Relaxed structures from a DFT study of interstitial O near the interface of amorphous HfO2 on amorphous In2O3

They can include metastable forms and reference structures, such as a clean host or a free molecule. Learned potentials proposed many of the starting structures, and made any amorphous part.

A periodic cell (Hf80In104O317, charge +2), relaxed in HSE06:
501
Lattice="11 11 0 -11 11 0 0 0 26.2338" pbc="T T T"
O -0.096 20.475 0.023
O -0.543 5.068 0.109
O -0.122 9.398 0.086
Hf -3.555 8.285 0.195
O -5.149 9.537 0.215
Hf -5.451 5.539 0.345
Hf 5.441 5.585 0.291
Hf 7.728 8.136 0.26
O 5.804 9.472 0.277
O -1.468 18.178 0.349
O -1.408 7.15 0.493
O -10.008 11.857 0.531
O -0.087 15.46 0.462
O 3.798 17.405 0.514
In -1.248 11.135 0.594
In 9.797 11.195 0.613
O 1.022 11.74 0.581
O 2.388 3.735 0.658
O 3.775 6.536 0.657
O -3.317 11.827 0.725
O 7.713 11.752 0.673
In 1.711 16.591 0.687
In 1.725 5.763 0.809
O -1.432 5.8 0.932
O -8.192 9.922 1.042
O 2.648 14.615 0.978
O 2.752 9.641 1.185
In 0.72 13.75 1.315
In 0.675 2.846 1.367
In -5.34 11.378 1.403
In 5.714 11.352 1.381
In -7.344 8.174 1.495
In 4.352 8.352 1.543
O -4.433 7.123 1.618
O -2.396 9.347 1.626
O 3.761 12.269 1.593
O -7.272 12.47 1.604
O 6.409 7.237 1.668
O 8.666 9.336 1.716
O -1.169 1.996 1.821
O -1.126 12.852 1.889
In -0.267 19.356 1.922
In -3.036 13.84 2.012
In 7.887 13.931 2.025
In -0.27 8.459 2.072
O -5.492 15.69 2.081
O 5.546 15.654 2.117
O 1.665 18.423 2.084
O 1.397 7.222 2.332
O 0.728 4.625 2.527
In 2.135 11.149 2.5
In -8.908 11.227 2.462
O -4.868 13.047 2.624
O 6.08 13.047 2.56
In 4.168 14.105 2.666
In -6.713 14.123 2.761
O -2.718 15.756 2.864
O 1.057 15.95 2.864
O 0.225 21.193 3.07
O -2.81 4.684 3.212
O 0.242 10.205 3.226
O 5.638 10.198 3.213
O 1.347 12.986 3.241
O 1.282 1.964 3.263
In -3.516 9.239 3.341
O -5.339 10.292 3.263
O -6.796 7.578 3.415
In 7.486 9.234 3.379
In -4.393 16.93 3.403
In -4.526 6.012 3.454
O 4.211 7.676 3.547
In -0.868 16.318 3.562
In -0.836 5.431 3.654
O -1.191 7.512 3.714
O -0.863 18.419 3.735
In -0.789 1.45 3.897
In -0.722 12.428 3.925
In 2.311 17.492 3.88
In 2.423 6.6 4.011
O 8.198 12.982 4.012
O 3.373 4.569 4.124
O -2.743 13.074 4.109
O 3.459 15.571 4.149
In 1.47 3.639 4.545
O 7.278 7.559 4.468
O -3.945 7.677 4.518
O -8.293 10.622 4.484
In 6.315 12.018 4.535
O 2.693 10.59 4.553
In -4.628 12.002 4.587
O 4.323 13.113 4.594
In 1.568 14.645 4.609
O -0.656 3.426 4.702
O -6.614 13.111 4.659
O -0.549 14.453 4.656
In -6.734 9.114 4.875
O -3.053 10.489 4.927
O 7.905 10.483 4.937
In 4.307 9.191 4.998
In 0.831 20.66 5.051
O 0.921 5.606 5.181
In 0.86 9.709 5.248
In -2.78 3.693 5.326
O 2.243 19.103 5.327
O -4.665 5.134 5.41
O -4.582 16.042 5.367
In -2.114 7.577 5.644
O 2.279 8.087 5.557
In -2.662 14.572 5.586
O 1.292 16.601 5.609
In -1.958 18.511 5.647
O -0.283 0.503 5.659
O -1.848 5.546 5.716
O -0.324 11.53 5.731
O -1.745 16.474 5.66
In -6.22 14.818 5.822
In 4.76 14.82 5.782
O 5.128 10.903 6.082
In -7.79 11.963 6.114
In 3.221 11.983 6.116
O 6.683 13.509 6.141
O -5.907 10.785 6.165
O -4.3 13.424 6.244
O 1.814 2.63 6.35
O 1.795 13.579 6.389
O -0.604 19.92 6.44
O -0.656 8.922 6.501
In 9.028 10.564 6.634
O -6.374 8.012 6.668
In -2.026 10.575 6.693
O 4.752 8.141 6.81
In -0.257 5.021 6.962
In -0.204 15.96 7.034
In 2.63 17.785 7.032
In 6.119 6.409 7.111
O 4.239 5.386 7.156
In -4.997 6.405 7.17
O -3.416 7.92 7.218
O 7.681 7.879 7.214
O 4.171 16.282 7.244
In 2.869 7.011 7.295
O 4.219 13.442 7.42
O -6.799 13.472 7.446
O -1.332 14.128 7.406
In 0.337 1.637 7.491
O -1.256 3.156 7.456
O 1.868 10.907 7.544
In 0.339 12.603 7.542
O -9.086 10.995 7.581
In 6.01 12.414 7.758
In -5.286 9.388 7.928
In -5.032 12.422 7.881
O 1.621 5.19 7.986
O 7.454 10.854 8.003
O -3.615 10.81 8.079
In 5.908 9.356 8.214
O 1.594 16.046 8.164
O -0.891 6.498 8.321
O -0.868 17.469 8.308
O -0.883 11.125 8.416
O 10.171 11.101 8.37
In 2.909 3.686 8.522
O -3.709 5.177 8.614
In 0.319 9.301 8.645
In 2.988 14.646 8.559
O -3.65 16.099 8.565
O 1.695 18.725 8.599
In 0.389 20.296 8.597
O 1.715 7.793 8.762
O 4.675 11.021 8.892
O -6.307 11.019 9.001
In -2.723 7.17 9.089
O 5.997 7.469 9.135
O -5.068 7.68 9.12
In -2.669 18.112 9.107
O 1.513 2.233 9.335
In -2.272 3.501 9.31
In -2.286 14.477 9.342
O 1.539 13.168 9.351
O 6.634 13.367 9.534
In 2.658 11.339 9.558
In -8.342 11.408 9.59
O -4.404 13.394 9.618
In 0.697 6.063 9.702
O -1.464 8.88 9.718
In 0.72 17.067 9.739
O -1.407 19.858 9.7
O -0.524 15.339 9.937
O -0.535 4.38 9.99
In -2.41 10.811 10.017
In 8.67 10.801 9.961
O 4.054 4.332 10.075
In -4.941 15.51 10.137
O 4.069 15.162 10.198
In 6.054 15.458 10.161
O 6.635 9.894 10.404
O -9.601 10.004 10.422
O 1.353 10.026 10.462
O -1.662 1.797 10.612
O -1.68 12.798 10.623
In 5.635 11.743 10.74
O -4.341 10.015 10.817
In -5.422 11.827 10.88
In 0.348 2.895 11.089
In 0.384 13.918 11.095
O -3.069 7.295 11.178
In 5.728 7.928 11.181
In -5.317 7.979 11.176
O -3.044 18.268 11.188
O -3.164 4.216 11.291
O 3.612 7.433 11.259
O 3.676 12.023 11.286
O -7.394 12.19 11.318
O -3.153 15.245 11.285
O 3.582 18.408 11.283
O 0.468 7.166 11.439
O 1.679 4.75 11.507
O 1.666 15.762 11.526
O 0.472 18.168 11.456
O -5.252 5.866 11.722
O 5.763 5.853 11.751
In -1.309 8.268 11.824
In 2.018 8.596 11.825
In -1.303 19.261 11.821
In 2.012 19.604 11.834
In 3.67 5.411 11.933
In 3.666 16.393 11.961
O -1.968 10.279 12.082
O 8.974 10.254 12.051
O 6.779 12.038 12.382
In 8.255 13.535 12.407
In -2.71 13.573 12.417
O -4.246 12.169 12.498
O 0.952 1.595 12.711
In -3.309 5.838 12.706
O 1.025 12.63 12.724
In -3.286 16.813 12.742
O -0.756 14.686 12.85
O -0.767 3.682 12.863
In 0.234 5.509 12.925
In 3.141 13.089 12.967
In -7.964 13.236 13.049
In 0.251 16.515 12.984
O 5.828 8.743 13.13
O -6.568 14.708 13.096
O 4.387 14.673 13.122
O -5.184 8.685 13.179
In -3.806 10.243 13.229
O 0.198 9.062 13.294
In -0.471 11.018 13.285
In 10.483 11.006 13.285
O 0.181 20.075 13.286
O -1.487 6.777 13.382
In 7.233 10.236 13.352
O -1.482 17.78 13.405
O -7.911 9.1 13.53
O 3.099 9.066 13.542
O -1.7 12.572 13.997
O 9.26 12.555 13.994
O 3.987 6.091 14.149
O 7.143 14.377 14.126
O -3.788 14.485 14.147
O 1.606 3.922 14.213
O 4.004 17.075 14.176
O 1.519 15.04 14.276
Hf 0.117 2.663 14.586
O -4.205 5.928 14.562
O -7.351 12.018 14.597
O 3.67 11.97 14.606
Hf 0.139 13.671 14.6
O -4.264 17.013 14.554
O 0.789 6.431 14.714
Hf -6.516 8.108 14.705
Hf 4.513 8.097 14.697
O -2.286 9.236 14.705
O 8.734 9.297 14.708
O 0.808 17.511 14.745
In -8.761 10.447 14.82
In 2.242 10.401 14.845
Hf -5.593 15.33 14.776
Hf 5.388 15.304 14.79
O 0.503 0.566 15.108
Hf -0.554 8.023 15.109
O -4.089 11.35 15.142
O 0.528 11.547 15.104
Hf -0.547 19.047 15.13
O 6.9 11.362 15.174
Hf 2.438 5.512 15.506
Hf 2.43 16.516 15.531
O -1.335 3.635 15.638
Hf -3.05 13.214 15.595
Hf 7.943 13.215 15.617
O 1.196 8.812 15.74
O -1.315 14.633 15.651
O 1.188 19.882 15.74
O -4.871 8.365 15.823
O 6.176 8.414 15.795
O 3.603 3.872 15.922
O 3.589 14.857 15.93
O 3.865 9.745 16.085
O -7.142 9.771 16.061
Hf -6.069 11.626 16.186
Hf 4.928 11.609 16.216
O -5.091 13.608 16.235
O -1.74 6.535 16.275
O 3.344 7.197 16.305
O 5.907 13.603 16.275
O -1.767 17.531 16.273
O 3.318 18.215 16.318
Hf -3.84 6.823 16.403
Hf -3.843 17.835 16.425
Hf -2.904 10.082 16.479
Hf 8.093 10.077 16.523
O 0.889 2.462 16.598
O -1.852 11.84 16.58
O 9.149 11.833 16.594
O 0.902 13.432 16.6
O -5.293 5.353 16.674
O -5.284 16.357 16.676
O -0.937 9.408 16.912
O -0.963 20.352 16.926
Hf -1.598 4.742 17.283
Hf -1.606 15.735 17.289
Hf 0.101 0.775 17.39
O 1.751 5.071 17.363
Hf 2.28 8.514 17.401
Hf 0.097 11.747 17.39
O 1.75 16.058 17.382
Hf 2.264 19.538 17.393
O -2.958 3.243 17.469
O -4.749 10.696 17.458
O 6.25 10.695 17.49
O -2.967 14.236 17.457
Hf 2.577 3.133 17.63
O -7.337 12.168 17.617
O 3.676 12.167 17.643
Hf 2.575 14.12 17.642
O -3.168 8.368 17.742
O 7.804 8.361 17.768
O -9.481 10.42 17.9
O 1.55 10.411 17.869
Hf -4.761 14.991 17.98
Hf 6.235 14.988 17.978
O -3.36 5.619 18.226
O 0.663 7.493 18.164
O -3.361 16.611 18.245
O 0.666 18.488 18.151
O -6.594 14.43 18.552
O 4.402 14.454 18.56
O -0.386 4.444 18.787
Hf -1.097 8.612 18.791
O -2.525 10.362 18.831
O 8.48 10.356 18.827
O -0.388 15.431 18.785
Hf -1.083 19.592 18.828
O 1.508 1.678 18.941
O -0.897 12.513 19.046
O 1.511 12.659 18.952
O -0.902 1.526 19.05
Hf 6.57 9.645 19.135
Hf -4.432 9.667 19.114
O -7.806 9.038 19.206
O 3.176 9.024 19.226
Hf 1.22 5.818 19.367
O -5.161 7.837 19.411
O 5.834 7.817 19.437
Hf -8.07 11.148 19.365
Hf 2.929 11.136 19.379
Hf 1.211 16.807 19.367
O 2.134 3.887 19.628
O 3.15 6.278 19.578
O 2.136 14.877 19.638
O 3.139 17.273 19.593
O -1.924 7.153 19.89
O -6.015 10.743 19.894
O 4.974 10.697 19.924
O -1.953 18.164 19.917
Hf 0.245 2.913 20.12
Hf 0.251 13.901 20.127
O -4.864 15.449 20.081
O 6.168 15.428 20.086
Hf -3.851 6.39 20.195
Hf -3.86 17.369 20.237
O -0.494 9.847 20.256
O -0.509 20.86 20.274
Hf -2.04 11.557 20.438
Hf 8.96 11.553 20.432
Hf -6.979 7.657 20.537
Hf -6.894 14.639 20.518
Hf 4.1 14.633 20.528
Hf 4.025 7.65 20.555
O -3.767 12.765 20.615
O 7.22 12.752 20.613
O 0.54 7.38 20.696
O 0.496 18.393 20.667
O -7.351 12.676 20.816
O 3.685 12.671 20.799
O -3.812 10.21 21.079
O 7.201 10.2 21.07
O 0.287 4.881 21.193
O -9.065 10.703 21.209
O 1.946 10.708 21.226
O 0.29 15.879 21.182
O -2.584 5.118 21.302
O -1.386 13.428 21.35
O -2.57 16.102 21.311
O -1.408 2.445 21.354
O -5.515 6.603 21.517
Hf -5.34 11.736 21.537
Hf 5.632 11.739 21.543
O 5.478 6.626 21.579
Hf -1.098 6.516 21.806
Hf 0.856 9.065 21.754
Hf -3.546 14.455 21.846
Hf 7.434 14.461 21.792
Hf 0.848 20.054 21.756
O 3.221 4.706 21.949
Hf -1.094 17.498 21.85
O 1.086 2.422 21.986
O -3.216 7.61 21.966
O 1.111 13.434 21.996
O 3.213 15.674 21.981
O -3.183 18.549 22.026
O 2.787 8.018 22.11
O -5.608 13.82 22.136
O 5.401 13.832 22.147
O 2.779 19.024 22.086
O -1.666 11.066 22.384
O 9.343 11.077 22.383
O -0.972 8.477 22.656
O -6.716 10.869 22.713
O -0.986 19.476 22.671
O 4.273 10.905 22.755
Hf -8.463 12.049 22.757
Hf 2.485 12.029 22.829
Hf -2.935 9.516 22.917
Hf 8.059 9.509 22.892
Hf 1.333 4.41 23.006
Hf 1.332 15.409 23
O -4.528 15.747 23.224
O 0.642 17.41 23.215
Hf -0.712 1.709 23.261
O -4.496 4.745 23.254
O 0.589 6.4 23.263
Hf -0.754 12.728 23.282
Hf -4.495 6.777 23.366
Hf 6.533 6.762 23.431
O -2.74 2.815 23.543
O -4.217 11.274 23.539
O 6.809 11.293 23.511
O -2.767 13.729 23.515
Hf -6.561 15.396 23.605
Hf 4.441 15.386 23.637
O -4.789 8.795 23.746
O 6.173 8.803 23.653
O -1.88 6.262 23.835
O -10.13 11.513 23.791
O 0.821 11.525 23.801
O -7.992 13.816 23.757
O 3.038 13.773 23.82
O 1.131 8.945 23.889
O -1.792 17.218 23.945
O 1.128 19.948 23.873
O -6.419 6.426 23.995
O -0.208 14.585 24.019
O -0.182 3.562 24.059
O 4.632 6.408 24.142
Hf 2.637 7.266 24.072
Hf 2.607 18.26 24.063
O 2.549 5.217 24.396
O 2.525 16.179 24.46
Hf 5.011 10.247 24.558
Hf -5.991 10.293 24.562
Hf -0.495 7.769 24.668
Hf -0.531 18.798 24.732
In -1.984 4.469 24.825
O -2.34 8.891 24.843
O 8.576 8.959 24.824
O -7.838 11.475 24.818
O 3.123 11.393 24.898
O -7.542 8.923 24.959
O 3.51 8.894 24.954
O -1.643 12.043 25.008
O 9.393 12.068 24.988
Hf 7.432 12.64 25.088
Hf -3.572 12.712 25.102
In -1.599 15.623 25.287
O -4.096 6.563 25.423
Hf -9.277 10.204 25.452
O -6.072 14.914 25.538
O 4.949 14.912 25.547
O -4.086 17.539 25.484
Hf 1.778 10.054 25.608
O -5.545 12.131 25.593
O 5.471 12.097 25.565
O 1.283 7.265 25.669
O 1.229 18.19 25.651
In -7.486 13.295 25.838
In 3.577 13.226 25.866
O -3.254 3.471 26.158
O -3.117 14.493 26.165

A periodic cell (Hf80In104O317, charge +1, net moment 1 μB), relaxed in HSE06:
501
Lattice="11 11 0 -11 11 0 0 0 26.2338" pbc="T T T"
O -0.121 9.49 0.028
O -3.256 14.732 0.006
O -0.095 20.474 0.03
Hf -3.264 8.127 0.249
Hf 7.742 8.114 0.23
O -0.599 4.205 0.266
Hf -5.447 5.478 0.33
O 5.832 9.401 0.318
O -5.178 9.485 0.28
O -1.451 18.139 0.267
O -1.451 7.246 0.359
O 0.002 15.519 0.404
Hf -5.143 16.337 0.368
In 2.124 5.742 0.537
O 4.138 6.376 0.526
O 3.871 17.452 0.53
In -1.174 11.225 0.64
In 9.839 11.197 0.633
O -9.948 11.821 0.607
O 1.055 11.808 0.602
In 1.802 16.661 0.573
O 7.726 11.753 0.714
O -3.283 11.939 0.753
O 2.588 3.667 0.89
O 2.708 14.644 1.004
O 2.806 9.64 1.127
O -8.182 9.692 1.122
In 4.324 8.243 1.382
In -6.685 8.279 1.421
In -5.282 11.344 1.41
In 5.715 11.303 1.416
In 0.761 13.88 1.446
In 0.763 2.822 1.504
O 6.675 7.013 1.627
O -4.545 7.173 1.619
O -7.237 12.328 1.624
O 3.78 12.256 1.618
O 8.688 9.306 1.698
O -2.379 9.397 1.68
O -1.135 1.926 1.927
In -0.213 8.277 1.905
O -1.1 12.947 1.935
In -0.266 19.284 1.917
In 7.913 13.874 2.028
O 1.597 7.127 2.08
In -3.066 13.831 2.088
O 5.563 15.608 2.115
O 1.499 18.181 2.079
O -5.364 15.543 2.187
In -8.884 11.114 2.48
In 2.123 11.126 2.459
O 6.117 12.996 2.606
O 0.836 4.595 2.75
O -4.877 12.961 2.693
In -6.755 14.047 2.747
In 4.203 14.06 2.696
O -2.727 4.761 2.887
O 0.996 15.7 2.907
O 0.286 10.063 3.064
O -2.697 15.675 3.056
O 0.249 21.094 3.074
O -5.387 10.183 3.251
O 5.683 10.196 3.277
O 1.355 12.919 3.315
O 1.331 1.882 3.354
In -4.446 5.919 3.424
O -6.786 7.547 3.399
O 4.285 7.562 3.381
In -3.527 9.229 3.351
In 7.543 9.228 3.38
In -4.395 16.918 3.479
In -0.879 5.308 3.626
O -0.9 7.408 3.733
In -0.824 16.311 3.654
In 2.426 6.467 3.826
In 2.364 17.437 3.795
O -0.941 18.411 3.767
In -0.775 1.463 3.98
In -0.708 12.477 3.971
O 3.44 4.513 4.115
O 8.215 13.103 4.117
O -2.742 13.007 4.154
O 3.492 15.505 4.166
O -3.765 7.562 4.432
O 7.219 7.595 4.491
O -8.321 10.565 4.535
O 2.7 10.56 4.525
In 1.546 3.601 4.625
In -4.664 11.948 4.623
In 6.349 11.987 4.579
O -6.654 13.048 4.682
O 4.375 13.026 4.652
In 1.593 14.596 4.666
O -0.576 3.425 4.833
O -0.546 14.424 4.835
In -6.788 9.062 4.863
In 4.27 9.078 4.857
O 7.952 10.519 4.931
In 0.818 9.58 5.05
O -3.122 10.436 4.972
In 0.792 20.581 5.049
O 2.274 8.041 5.301
O 2.232 19.037 5.294
O -4.582 5.017 5.402
O -4.599 16.029 5.431
O 1.264 5.582 5.49
In -2.72 3.587 5.615
In -2.018 7.516 5.624
In -2.702 14.573 5.566
O 1.279 16.577 5.564
O -0.301 0.459 5.701
O -1.788 5.485 5.66
O -0.286 11.443 5.689
O -1.778 16.469 5.694
In -2.012 18.494 5.671
In -6.212 14.745 5.835
In 4.794 14.742 5.815
In -7.807 11.896 6.146
In 3.219 11.881 6.14
O -5.915 10.729 6.171
O 5.106 10.716 6.175
O -4.329 13.409 6.247
O 6.677 13.395 6.256
O 1.811 2.557 6.416
O -0.627 8.884 6.45
O 1.829 13.526 6.426
O -0.635 19.893 6.471
O -6.36 7.956 6.635
O 4.649 7.953 6.641
In -2 10.528 6.673
In 8.995 10.529 6.69
In -0.235 4.932 6.975
In 2.623 6.749 6.999
In -0.233 15.918 7.013
In 2.608 17.73 6.99
In -4.983 6.362 7.142
O 4.165 5.243 7.203
In 6.02 6.364 7.165
O -3.396 7.86 7.157
O 7.607 7.871 7.191
O 4.177 16.238 7.207
In 0.333 1.583 7.532
O -1.37 3.119 7.453
In 0.338 12.573 7.535
O -6.803 13.374 7.477
O 4.208 13.369 7.463
O -1.361 14.099 7.455
O -9.111 10.92 7.623
O 1.894 10.904 7.622
In -5.277 9.357 7.882
In 5.723 9.352 7.901
In -5.013 12.383 7.895
In 5.991 12.376 7.897
O 1.56 5.031 8.1
O -3.597 10.775 8.065
O 7.404 10.769 8.077
O 1.566 16.012 8.137
O -0.93 6.419 8.284
O -0.925 17.429 8.299
O -0.872 11.096 8.39
O 10.13 11.104 8.402
In 2.948 3.625 8.557
O -3.725 5.142 8.594
O 1.668 7.692 8.556
In 0.396 9.299 8.595
In 2.964 14.612 8.556
O -3.727 16.148 8.608
O 1.67 18.688 8.555
In 0.394 20.293 8.6
O -6.294 10.965 9.008
O 4.706 10.964 9.013
In -2.722 7.167 9.059
O -5.038 7.669 9.091
O 5.948 7.662 9.109
In -2.716 18.165 9.083
O 1.507 2.175 9.366
In -2.29 3.503 9.364
O 1.51 13.165 9.366
In -2.295 14.495 9.359
In -8.329 11.363 9.607
In 2.672 11.357 9.612
O -4.389 13.377 9.621
O 6.613 13.373 9.622
In 0.674 6.066 9.685
O -1.421 8.857 9.673
In 0.686 17.066 9.701
O -1.418 19.861 9.691
O -0.542 4.362 10.003
In -2.379 10.794 9.993
In 8.626 10.796 10.005
O -0.55 15.362 9.998
O 4.048 4.24 10.151
O 4.053 15.221 10.159
In -4.96 15.475 10.183
In 6.042 15.473 10.171
O -9.605 9.973 10.431
O 1.39 9.971 10.432
O -1.678 1.804 10.631
O -1.682 12.8 10.626
O -4.314 9.999 10.812
O 6.687 10.001 10.819
In -5.404 11.795 10.872
In 5.597 11.799 10.877
In 0.363 2.892 11.102
In -5.31 7.997 11.148
In 0.361 13.895 11.095
O -3.059 7.297 11.151
In 5.688 7.995 11.165
O -3.061 18.3 11.169
O -3.17 4.249 11.306
O -7.414 7.435 11.261
O 3.584 7.434 11.273
O -7.374 12.14 11.327
O 3.626 12.135 11.333
O -3.171 15.248 11.309
O 0.469 7.153 11.423
O 0.472 18.159 11.434
O 1.676 4.735 11.539
O 1.674 15.742 11.534
O -5.255 5.897 11.709
O 5.744 5.894 11.725
In -1.3 8.266 11.788
In -1.298 19.267 11.806
In 3.659 5.421 11.949
In 2.001 8.592 11.859
In 3.662 16.422 11.941
In 2.007 19.595 11.857
O -1.957 10.275 12.052
O 9.044 10.276 12.066
In -2.721 13.575 12.43
In 8.283 13.578 12.432
O -4.248 12.16 12.497
O 6.756 12.164 12.502
O 0.979 1.604 12.736
In -3.323 5.873 12.71
O 0.977 12.607 12.727
In -3.319 16.866 12.722
O -0.762 3.683 12.871
In 0.232 5.511 12.936
O -0.763 14.685 12.868
In 0.235 16.511 12.941
In -7.939 13.215 13.031
In 3.06 13.221 13.031
O -6.574 14.711 13.111
O 4.431 14.712 13.103
O -5.173 8.687 13.165
O 5.822 8.693 13.176
In -3.792 10.242 13.223
In 7.207 10.244 13.23
O 0.196 9.057 13.272
In -0.505 11.002 13.315
In 10.496 10.999 13.329
O 0.206 20.059 13.287
O -1.493 6.792 13.374
O -1.488 17.789 13.383
O -7.889 9.095 13.541
O 3.101 9.101 13.543
O -1.722 12.569 14.007
O 9.282 12.571 14.012
O 1.583 3.962 14.243
O 3.986 6.095 14.165
O -3.815 14.46 14.162
O 7.192 14.465 14.163
O 1.586 14.961 14.236
O 3.986 17.097 14.153
Hf 0.129 2.669 14.602
O -4.259 6.006 14.55
O -7.348 12.015 14.603
O 3.655 12.023 14.604
Hf 0.125 13.671 14.593
O -4.251 16.997 14.562
O 0.785 6.463 14.716
Hf -6.486 8.108 14.698
Hf 4.502 8.11 14.705
O -2.272 9.293 14.67
O 8.741 9.289 14.683
O 0.791 17.46 14.722
In -8.752 10.438 14.829
In 2.246 10.45 14.827
Hf -5.601 15.333 14.792
Hf 5.402 15.332 14.782
O 0.518 0.559 15.128
Hf -0.563 8.039 15.099
O -4.104 11.358 15.149
O 0.511 11.565 15.117
Hf -0.549 19.036 15.118
O 6.906 11.357 15.152
Hf 2.425 5.52 15.515
Hf 2.436 16.521 15.51
Hf -3.063 13.214 15.609
Hf 7.945 13.216 15.609
O -1.324 14.634 15.65
O -1.317 3.643 15.65
O 1.178 8.862 15.711
O 1.201 19.849 15.726
O -4.833 8.415 15.818
O 6.149 8.405 15.827
O 3.595 3.881 15.936
O 3.603 14.878 15.923
O -7.14 9.767 16.076
O 3.855 9.774 16.071
Hf -6.073 11.635 16.195
Hf 4.934 11.628 16.193
O -1.767 6.538 16.258
O 3.314 7.215 16.312
O -5.102 13.61 16.262
O 5.908 13.61 16.261
O -1.76 17.536 16.263
O 3.339 18.206 16.314
Hf -3.844 6.84 16.416
Hf -3.847 17.841 16.425
Hf -2.924 10.079 16.475
Hf 8.099 10.084 16.483
O 0.892 2.457 16.608
O -1.862 11.833 16.59
O 9.15 11.842 16.591
O 0.896 13.464 16.597
O -5.284 5.364 16.675
O -5.29 16.364 16.686
O -0.974 9.362 16.892
O -0.946 20.379 16.905
Hf -1.6 4.749 17.282
Hf -1.607 15.744 17.282
Hf 0.095 0.775 17.399
O 1.73 5.076 17.367
Hf 2.246 8.545 17.371
Hf 0.087 11.793 17.396
O 1.751 16.072 17.364
Hf 2.283 19.541 17.382
O -2.957 3.247 17.464
O -4.754 10.714 17.472
O 6.258 10.72 17.475
O -2.97 14.245 17.464
Hf 2.57 3.144 17.642
O -7.343 12.184 17.624
O 3.673 12.184 17.628
Hf 2.576 14.143 17.635
O 7.836 8.379 17.743
O -3.185 8.379 17.761
O -9.475 10.426 17.889
O 1.507 10.438 17.872
Hf -4.768 14.996 17.99
Hf 6.24 14.993 17.974
O 0.651 7.507 18.149
O 0.674 18.5 18.132
O -3.36 5.624 18.229
O -3.355 16.622 18.234
O -6.607 14.456 18.566
O 4.401 14.475 18.551
O -0.399 4.462 18.799
Hf -1.11 8.629 18.795
O -2.528 10.382 18.833
O 8.492 10.371 18.819
O -0.386 15.457 18.779
Hf -1.072 19.618 18.811
O 1.504 12.693 18.942
O 1.5 1.687 18.956
O -0.908 1.549 19.052
Hf -4.431 9.687 19.125
Hf 6.58 9.668 19.11
O -0.91 12.551 19.054
O -7.809 9.047 19.205
O 3.168 9.059 19.167
Hf 1.201 5.839 19.368
O 5.84 7.839 19.35
O -5.155 7.853 19.419
Hf -8.079 11.165 19.369
Hf 2.922 11.165 19.359
Hf 1.211 16.83 19.355
O 2.119 3.906 19.635
O 3.135 6.286 19.575
O 2.135 14.901 19.633
O 3.148 17.276 19.575
O -1.934 7.17 19.888
O 4.964 10.688 19.921
O -6.03 10.757 19.895
O -1.947 18.197 19.906
Hf 0.237 2.932 20.134
Hf 0.244 13.933 20.134
O 6.17 15.433 20.079
O -4.864 15.465 20.079
Hf -3.849 6.394 20.202
Hf -3.85 17.397 20.2
O -0.522 9.886 20.255
O -0.493 20.89 20.257
Hf -2.056 11.596 20.447
Hf 8.956 11.569 20.428
Hf -6.967 7.66 20.518
Hf 4.024 7.698 20.477
Hf -6.917 14.684 20.531
Hf 4.095 14.662 20.519
O -3.786 12.809 20.631
O 7.205 12.766 20.592
O 0.506 18.412 20.642
O 0.505 7.414 20.677
O -7.336 12.709 20.795
O 3.7 12.695 20.768
O 7.197 10.222 21.057
O -3.827 10.259 21.078
O 0.285 4.91 21.202
O -9.054 10.738 21.223
O 1.927 10.759 21.201
O 0.285 15.903 21.177
O -2.579 5.128 21.305
O -2.579 16.132 21.297
O -1.432 2.466 21.351
O -1.399 13.465 21.359
O -5.514 6.592 21.515
O 5.479 6.664 21.465
Hf -5.384 11.788 21.515
Hf 5.624 11.753 21.523
Hf 0.827 9.114 21.729
Hf 0.867 20.074 21.737
Hf -1.106 6.549 21.817
Hf 7.44 14.465 21.779
Hf -1.086 17.517 21.84
Hf -3.575 14.505 21.853
O 1.081 2.451 21.998
O 3.166 4.704 21.994
O -3.216 7.607 21.963
O 2.769 8.095 22.006
O 1.111 13.476 21.989
O 3.212 15.697 21.988
O -3.195 18.571 22.018
O 5.392 13.862 22.143
O 2.805 19.061 22.053
O -5.641 13.861 22.151
O -1.675 11.109 22.393
O 9.329 11.099 22.381
O -0.971 19.502 22.64
O -0.992 8.498 22.664
O 4.263 10.936 22.745
O -6.706 10.949 22.752
Hf -8.505 12.061 22.815
Hf 2.461 12.055 22.826
Hf -2.94 9.544 22.902
Hf 8.063 9.519 22.884
Hf 1.29 4.434 23.03
Hf 1.333 15.439 23.007
O -4.577 15.794 23.211
O 0.709 17.46 23.172
Hf -0.737 1.729 23.277
O -4.465 4.758 23.268
O 0.62 6.449 23.254
Hf -0.769 12.785 23.298
Hf -4.508 6.805 23.373
Hf 6.42 6.821 23.351
O 6.791 11.311 23.513
O -2.804 13.797 23.541
O 8.196 13.783 23.541
Hf 4.407 4.413 23.638
O 6.167 8.846 23.63
O -4.178 11.303 23.603
Hf 4.455 15.374 23.624
O -4.834 8.821 23.651
O 1.141 9.024 23.815
O -10.159 11.575 23.819
O 0.799 11.595 23.801
O -8.034 13.827 23.83
O 3.025 13.79 23.819
O 1.168 20.016 23.834
O -0.313 3.642 23.946
O -1.858 6.276 23.856
O 4.503 6.465 23.867
Hf 2.603 7.33 23.95
O -1.693 17.244 23.909
O -0.232 14.647 23.999
O 4.586 17.411 23.984
Hf 2.633 18.285 24.015
O 2.495 5.245 24.511
Hf 5.002 10.279 24.532
O 2.518 16.203 24.492
Hf -5.96 10.293 24.563
Hf -0.512 7.789 24.731
Hf -0.507 18.851 24.689
In -2.158 4.494 24.792
O -2.413 8.948 24.804
O 8.605 8.996 24.801
O -7.473 8.909 24.918
O 3.537 8.895 24.895
O -7.854 11.427 24.875
O 3.111 11.4 24.88
O 9.394 12.111 25.03
O -1.641 12.158 25.057
Hf 7.417 12.618 25.11
Hf -3.584 12.758 25.102
In -1.572 15.725 25.335
O -4.07 6.501 25.428
O -4.092 17.581 25.362
O -6.035 14.877 25.523
O 4.924 14.877 25.525
O 1.377 7.448 25.641
Hf 1.783 10.028 25.587
Hf -9.199 10.076 25.564
O -5.529 12.129 25.616
O 5.464 12.053 25.611
O 1.288 18.323 25.604
In -7.459 13.236 25.878
In 3.531 13.21 25.888
O 0.094 5.219 26.088
O -3.356 3.464 26.152
